[r²SCAN+D4] As2Se3 in R-3m, (0001) surface: surface energy σ = 0.14 J/m²
[r2SCAN meta-GGA] Fe2GeO5(0 0 1) surface in P42/mbc: surface energy σ = 1.07 J/m²
[r2SCAN meta-GGA] RbK5Si6B18 in Cm, (100) surface (remark: may be polar): surface energy σ = 1.43 J/m²
[r2SCAN meta-GGA] Ga2O3(1 3 0) surface in Immm: surface energy σ = 0.96 J/m²
[r2SCAN meta-GGA] Sr2MgMn2P2O2(01-14) surface in P-3m1: surface energy σ = 0.78 J/m²
[r2SCAN meta-GGA] ordered Rb0.25K0.75Si(1 0 0) surface in P-43n: surface energy σ = 0.30 J/m²
[r²SCAN+rVV10] Hg2AuInTe4(1 1 0) surface in I-42m: surface energy σ = 0.31 J/m²
[r2SCAN meta-GGA] La4Mn3AlSi4B12 in C222, (021) surface: surface energy σ = 1.34 J/m²
[r2SCAN meta-GGA] TiCr3Al2(11-21) surface in P-3m1: surface energy σ = 2.01 J/m²
[r2SCAN meta-GGA] ScNi3H(10-13) surface in P63/mmc, no spin: surface energy σ = 1.93 J/m²
[r2SCAN meta-GGA] epsilon-Fe2N(21-31) surface: surface energy σ = 1.31 J/m²
[r2SCAN meta-GGA] La2Re2O7(1 1 0) surface in Fd-3m (remark: may be polar): surface energy σ = 1.23 J/m²
[r2SCAN meta-GGA] PaFe2Al(3 3 1) surface in Fm-3m (remark: perhaps lowered by a distortion): surface energy σ = 1.47 J/m²
[r2SCAN meta-GGA] cubic Cs2CuSbCl6(3 1 1) surface (remark: perhaps lowered by a distortion): surface energy σ = 0.16 J/m²
[r2SCAN meta-GGA] Fe6CoRhPt in P-3m1, (01-12) surface: surface energy σ = 2.44 J/m²
[r²SCAN+rVV10] KCu2F6(0 1 1) surface in Ima2: surface energy σ = 0.49 J/m²
[r2SCAN meta-GGA] Na2Ti2NbTe5 in Pmm2, (011) surface: surface energy σ = 0.40 J/m²
[r2SCAN meta-GGA] CrSi2(0 1 1) surface in Fddd, no spin: surface energy σ = 2.16 J/m²
[r2SCAN meta-GGA] VNiSi in Pnma, (112) surface: surface energy σ = 2.29 J/m²
[r2SCAN meta-GGA] Sn2B2O7(0 1 0) surface in C2/m: surface energy σ = 1.04 J/m²
[r2SCAN meta-GGA] Ti3W2B4C3(20-25) surface in P-6m2: surface energy σ = 3.23 J/m²
[r2SCAN meta-GGA] CoRhO3 in R3c, (0001) surface, no spin (remark: may be polar): surface energy σ = 1.74 J/m²
[r2SCAN meta-GGA] Pd3S2 in R32, (10-14) surface: surface energy σ = 0.62 J/m²
[DFT (PBEsol)] CdPo(21-30) surface in P63mc: surface energy σ = 0.19 J/m²
[r²SCAN+rVV10] Cr2Ga in P-3m1, (0001) surface: surface energy σ = 2.16 J/m²
[r2SCAN meta-GGA] Sr3YCu8O16(1 2 0) surface in P-4: surface energy σ = 1.16 J/m²
[r²SCAN+rVV10] Cu2AuAsS4(1 0 1) surface in I-42m: surface energy σ = 0.36 J/m²
[r²SCAN+rVV10] Fr2Te(1 1 0) surface in Fm-3m: surface energy σ = 0.22 J/m²
[r2SCAN meta-GGA] BeScON(1 1 0) surface in Pca21: surface energy σ = 1.46 J/m²
[r²SCAN+rVV10] Th5AuSiAs3(1 0 3) surface in Imm2: surface energy σ = 1.33 J/m²
[r²SCAN+rVV10] YBiOS2(0 0 1) surface in P4/nmm: surface energy σ = 0.28 J/m²
[r2SCAN meta-GGA] ordered CuI0.75Br0.25(1 0 2) surface in Pm (remark: perhaps lowered by a distortion): surface energy σ = 0.04 J/m²